Computed values

formula	space group	case	method	remark	result
low-density amorphous InGaZnO4 (5.53 g/cm³)	-	O atom (bonded to 2 In and 1 Ga; 3.75 Å from the defect) at an O vacancy (charge 0; the missing O was bonded to 2 In and 1 Ga; nearest metals In at 1.9 Å, In at 2.0 Å, Ga at 2.9 Å, Zn at 3.9 Å and Zn at 4.0 Å)	HSE06 on r2SCAN geometries	such values missed their lab check; a learned potential made the glass	¹⁷O NMR quadrupolar coupling parameter C_Q 5.44 MHz
SiBrI/C49-TiSi2(021) (Si-terminated, a < c < b)	-	-	rev-vdW-DF2	this method missed its lab check	formation energy ΔEf with respect to gaseous HBr, SiH4, HI and H2 -2.43 eV
Al3Sc	No. 221	Cu substituting for Al at the (111) antiphase boundary, displacement vector 1/2[1-10], relative to its bulk site	RPBE on rescaled r2SCAN geometries (VASP)	not checked against measurements	segregation energy at a site with 8 aluminum and 4 scandium neighbours, 1.1 Å from the fault centre 0.258 eV; segregation energy at a site with 9 aluminum and 3 scandium neighbours, 1.1 Å from the fault centre 0.138 eV
Cl substituting for O in a Ti3AlC(001)/monoclinic HfO2(001)/Ti3AlC(001) stack	-	site coordinated to 2 Hf and 1 Ti, 2.2 Å from the electrode's surface plane at interface 1, 7.5×10¹³ cm⁻²	r2SCAN	one site in one model; the defect moves or rebonds away from this site	defect-induced gain in Bader electrons of the electrode 0.05; minimum bond length at the Cl atom (Cl–Ti bond) 2.43 Å; Bader charge of the Cl atom -0.95 e
c-Si	-	interstitial silicon complexed with substitutional germanium (Si_i–Ge_Si), charge +1, spin 1/2, about Cs symmetry, nucleus: Ge with 4 Si at 2.39 to 2.43 Å, part of the defect, 3.09 Å from the atom with the most spin	r2SCAN on HSE06 geometries	this charge is never the stable one; the isotropic part lacks core polarization	isotropic ⁷³Ge hyperfine constant -8.94 MHz; b(⁷³Ge) (hyperfine tensor with A∥ = a + 2b) -0.58 MHz
N_O defect in a-Ga-Zn-O (Ga/Zn = 1/5)	-	O site originally coordinated by four Zn atoms at 1.90, 1.95, 1.99 and 2.06 Å	HSE06 (relaxed in HSE06)	a learned potential made the glass; not checked against measurements, and a related check on crystals missed; one site in one model	trap depth Ec − Et (+/0) 1.44 eV; trap depth Ec − Et (0/-) 1.07 eV; trap level Et − Ev (+/-) 1.29 eV; trap level Et − Ev (+/0) 1.10 eV; trap level Et − Ev (0/-) 1.47 eV
bare monoclinic ZrO2(-111)	-	surface Zr atom (bonded to 6 O, and to N of the adsorbate; 1.0 Å below the adsorbate-free surface's top heavy atom) beside intact adsorbed SiMe2(NMe2)2, coverage 0.75 per nm²	r2SCAN ΔSCF on r2SCAN+rVV10 geometries	its lab check passed, but had no case like this; less sure for a transition metal in a compound	Zr 3d5/2 binding energy shift relative to the substrate peak 0.16 eV; Zr 3d5/2 CLS in the initial-state approximation, relative to the substrate peak 0.19 eV; final-state contribution to the Zr 3d5/2 core-level shift relative to the substrate peak -0.03 eV
α-cristobalite SiO2(101) with 4.9 single silanols per nm²	-	etch step (*O)2SiF2 + FNO(g) → (*O)SiF3 + *ONO (FNO breaking the Si-O back bond; once the site has reacted with 1 HF), 1.63 nm² cell	r2SCAN+rVV10	charges from the smooth valence density	combined Bader charge of the atoms originally in the gas phase, with the products still adsorbed -0.50 e
hexafluorobutadiene adsorbed on bare CoSi2(111), ending in a Si-Co-Si trilayer	-	intact molecule, surface coverage 0.91 nm^-2	r2SCAN+rVV10	not checked against measurements; at best metastable, as a reacted form is lower in r2SCAN+rVV10	E_ads (negative for stable adsorption) -1.73 eV
an isolated pair of neutral Na and Rb atoms	-	lowest electronic state found, relative to the separate atoms	scalar-relativistic Hartree-Fock	not checked against measurements	energy relative to the separated atoms at R = 0.5 Å 864.4 eV; energy relative to the separated atoms at R = 0.6 Å 507.4 eV; energy relative to the separated atoms at R = 0.7 Å 299.3 eV; energy relative to the separated atoms at R = 0.8 Å 184.3 eV; energy relative to the separated atoms at R = 0.9 Å 120.2 eV; energy relative to the separated atoms at R = 1 Å 82.49 eV
Ta3N5	No. 63	chlorine interstitial (Cl_i)	DD-RSH-CAM	-	closest chlorine–nitrogen distance, charge state +1 1.83 Å; closest chlorine–tantalum distance, charge state -1 2.49 Å
N_O in amorphous In-Ga-Zn-O (In:Ga:Zn = 1:4:1)	-	O site originally coordinated by three Ga at 1.85, 1.90 and 2.13 Å and one Zn at 2.20 Å	HISS	a learned potential made the glass; not checked against measurements, and a related check on crystals missed; a single hole may be bound too weakly; one site in one model	trap depth Ec − Et (0/-) 1.43 eV; trap level Et − Ev (0/-) 2.38 eV
bond scission of adsorbed SiBr3N(CH3)2 that gives N(CH3)2* and SiBr3* on the Si-terminated (10-12) surface of TaSi2	-	-	RPBE//rev-vdW-DF2	-	ETS relative to the gas-phase reactant 1.71 eV
FSG (SiOF) with 7 at.% F (modeled as Si36F8O68)	-	one HCl molecule, at the bottleneck of one simulation cell, within a ring of 11 Si and 11 O, centered 1.74 Å from the nearest atom of the unperturbed glass, shortest contact H···O 1.82 Å	PBE0-D3(BJ) on r2SCAN+rVV10 geometries	not checked against measurements; the glass is a bond-switching model	permeation barrier (highest point on the lowest-barrier path through the glass, relative to the free gas) 1.06 eV; diffusion barrier (highest point on the lowest-barrier path through the glass, relative to the lowest-energy site) 1.43 eV
single Ti adatom on uncoated InP(110)	-	including reactions with the surface	HSE06+D3(BJ)//r2SCAN+rVV10	the same calculation in r2SCAN+rVV10 missed its lab check; it reacts with the surface, and a lower structure may well be missing	−E_ads, relative to the free atom (positive for stable adsorption) 4.21 eV
polar orthorhombic (Pca21) HfO2 with Sr on 3.12% of the cation sites and compensating vacancies on 1.56% of the O sites	-	(111) film at +2% biaxial strain, one quasi-random Hf31SrO63 cell, uniform polarization reversal with oxygen crossing the cation planes, through Pbcm	LDA	the same calculation in r2SCAN+rVV10 missed its lab check; real films switch at far lower fields	Ec (intrinsic, max. path slope, forward) 21.7 MV/cm; Ec,int from the path's maximum slope, backward direction 19.2 MV/cm
amorphous In-Ga-Zn oxide (In:Ga:Zn = 2:1:2)	-	O atom (neighbours In at 2.09 Å (which has 5 O), In at 2.12 Å (4 O), In at 2.23 Å (6 O), In at 2.47 Å (7 O); 2.52 Å from the defect) at an O vacancy (charge 0; the missing O was bonded to 3 In; nearest metals In at 1.8 Å, In at 1.9 Å, In at 2.5 Å, In at 3.2 Å and Zn at 3.5 Å)	LAK ΔSCF on r2SCAN geometries	not checked against measurements; a learned potential made the glass	O 1s core-level shift (CLS) from the mean O binding energy in the pristine film 0.02 eV
Al(CH3O)I2* on Al-terminated Al3Ta(110)	-	-	rev-vdW-DF2	-	minimum bond length from adsorbed-species aluminum to surface tantalum 2.71 Å; shortest adsorbate-surface Al-Al bond length 2.79 Å; minimum bond length from adsorbed-species oxygen to surface aluminum 1.89 Å; minimum bond length from adsorbed-species iodine to surface aluminum 2.91 Å; length of the C–H bond in the adsorbed state 1.10 Å; length of the Al–O bond in the adsorbed state 1.85 Å
Sn(NMe2)4 adsorbed on Ru(0001), with a quarter layer of O in hcp hollows (2×2)	-	coverage 0.99 per nm², intact	r2SCAN+rVV10	not checked against measurements; at best metastable, as a reacted form is lower in r2SCAN+rVV10; a bond of the surface opens	E_ads (negative for stable adsorption) -3.18 eV
aqueous half-reaction [Ni(OH)3(H2O)3] + e⁻ ⇌ [Ni(OH)3(H2O)3]⁻	-	-	ωB97M-V/C-PCM//B3LYP-D4 with no outer waters and a literature proton hydration energy	the same calculation in ωB97M-V/SMD missed its lab check	standard potential E° vs. SHE 0.90 V
amorphous MgSiO3	-	reaction Si-O + HF → Si-F + H-O of one molecule with one Si-O bond, at one 1.7 Å bond picked as typical, with the attacked Si bonded to 4 O, and the leaving O to 2 Si and 1 Mg at angles of 110° and 111° to the bond	r2SCAN on r2SCAN+rVV10 geometries	not checked against measurements; a learned potential made the glass; the search is unsure in glasses with a metal	energy of the pre-reaction complex relative to the gas-phase molecule and the bare glass 1.41 eV
cubic In2O3	-	gold substituting for indium (AuIn), lowest-energy structure taken separately for each charge	HSE06	not checked against measurements	relaxation volume (charge state +2, electron reservoir at the VBM) -2.3 Å³; trace of the relaxation volume tensor for q = +2, EF at the CBM 9.6 Å³; dE_f/dε_∥ ((001) biaxial strain, tension positive, charge state +2, EF = E_VBM) 25 meV/%; lowest slope of formation energy vs. tensile strain among defect orientations, uniaxial stress along [110], charge +2, Fermi level at the valence band maximum -7 meV/%; formation energy change per unit tensile strain under [110] uniaxial stress, highest value over orientations, q = +2, EF at the valence band maximum 24 meV/%
isolated neutral Al–Zr diatomic system	-	lowest state found, classical two-body scattering using the repulsive portion of V(R), COM collision energy	scalar-relativistic CCSD(T)	not checked against measurements; less sure, as one determinant describes the pair poorly	σm at 100 eV 3.85 Å²; σm at 300 eV 2.18 Å²; σm at 1000 eV 1.04 Å²; σm at 3000 eV 0.488 Å²
the aqueous cleavage of the Si-Si bond of SiH3-SiH3 (a cluster model of silicon) by OH⁻ with N(CH3)4⁺	-	3 further explicit waters, etchant at 1 mol/L, its parts already together, associative path	ωB97M-V/SMD//B3LYP-D4	this method missed its lab check	G(product complex) − G(separated reactants) at 25 °C -81.6 kJ/mol
Y_Hf–V_O complex at the 180° (100) domain wall in orthorhombic Pca2_1 HfO2	-	unreversed tetragonal mode, in-register polar layers, q = +1, pair at nonpolar parent positions (0, 0, 0) and (0.25, -0.25, -0.25), O site (CN = 3), ADW = 51 Å² per pair	r2SCAN+rVV10	not checked against measurements; uncorrected for its images' field, which can attract the wall	unsigned energy difference of the defect between the two domains 0.268 eV
near-interfacial H_i defect in an a-ZrO2/a-Al2O3 stack	-	within amorphous ZrO2, 3.3 Å off interface 1, attached to 1 O in charge state q = +1, to 2 Zr in charge state q = -1	HSE06	one site in one model; shallow levels aren't counted	most stable defect charge state with the Fermi energy at the amorphous ZrO2 valence-band edge 1 e; q at EF = E_CBM of amorphous ZrO2 -1 e
isolated neutral Sb–Cs diatomic system	-	lowest state found, classical two-body scattering using the repulsive portion of V(R), COM collision energy	scalar-relativistic ωB97M-V	not checked against measurements	σm at 100 eV 6.29 Å²; σm at 300 eV 3.90 Å²; σm at 1000 eV 2.16 Å²; σm at 3000 eV 1.14 Å²
gaseous acac	-	name: the neutral radical of the acetylacetonato ligand	ωB97X-D3(BJ)	-	lowest Hirshfeld spin population on one C atom that bears no H 0.00; highest Hirshfeld spin population on one C atom that bears no H 0.01; Hirshfeld spin population on each O atom 0.20; integrated spin density on the CH fragment (Hirshfeld partitioning) 0.59
bare W(110) surface	-	reaction SiMe(NMe2)3 → C7H20N3Si* + H* (by C-H scission; SiMe(NMe2)3 = tris(dimethylamino)(methyl)silane), 1.13 nm² surface unit cell	r2SCAN+rVV10	this method missed its lab check on barriers; a lower path may exist	transition-state energy relative to the adsorbed state 0.46 eV; ΔE‡ relative to the separated reactants -1.53 eV
In2O3 (Ia-3) with Ti on 6.25% of the In sites (1.9×10²¹ cm⁻³)	-	periodic array of neutral dopants, site beside 6 O, at the undoped r2SCAN lattice, site symmetry 2, no spin-orbit coupling	LAK on r2SCAN geometries	the same calculation in HSE06 missed its lab check; another form is close in energy, and other methods may prefer it	Fermi level relative to the valence band maximum 3.512 eV; blue shift of the absorption edge 1.622 eV
michenerite (BiPdTe)	-	after r2SCAN structural relaxation	r2SCAN	without dispersion, so weakly bound layers or chains may lie too far apart	ρλ at constant λ 21.6 ×10⁻¹⁶ Ω m²
zinc-blende GaAs	F-43m	interstitial Mn	DD-RSH-CAM	a lower state may be missing; a further charge may be stable; this method missed its lab check	highest stable charge state 2 e; lowest stable net charge 0.00 e